## monoclinic HfO<sub>2</sub>, Br replacing O (Br<sub>O</sub>), charge +2, spin 1/2, on the O site with 3 Hf at a mean 2.08 Å, about C1 symmetry, nucleus: Br with 2 O at 2.34 to 2.55 Å and 4 Hf at 2.52 to 3.00 Å, part of the defect, 2.34 Å from the atom with the most spin
r2SCAN on HSE06 geometries results
remark: this charge is never the stable one; the isotropic part lacks core polarization; in a test radical the isotropic part was over 25% off the all-electron value
isotropic ⁷⁹Br hyperfine coupling a: 237 MHz
axial ⁷⁹Br hyperfine coupling b (A∥ = a + 2b): 299 MHz